r2SCAN+rVV10 gives C4H5O4NS [P-1] a per-atom electron population of the occupied C(2p) states of 2.6, a carbon 2p band centre (filled states only, valence band top at zero) of -4.61 eV, a per-atom electron population of the occupied H(1s) states of 0.6, a hydrogen 1s band centre (filled states only, valence band top at zero) of -5.17 eV, a per-atom electron population of the occupied O(2p) states of 4.6 and an oxygen 2p band centre (filled states only, valence band top at zero) of -3.64 eV.
HSE06 hybrid DFT gives Rb2PuO3 [C2/m] a calculated band gap of 2.82 eV.